| crystal | space group | functional | result |
|---|---|---|---|
| potassium tetrabromoaluminate (KAlBr4) | I4_1/a, #88 | r²SCAN | D_calc 3.14 g/cm^3; energy above the convex hull of competing phases 21 meV per atom; E_coh 3.20 eV atom⁻¹ |
| Hg2SnF6 | P-1 | GGA-PBEsol | D_calc 6.95 g/cm^3 |
| Cs2PtP2 | Pmma, #51 | HSE | calculated Eg 1.64 eV |
| Hg2MoO4 | P2/c | r²SCAN | D_calc 6.88 g/cm^3; E_coh 3.91 eV atom⁻¹ |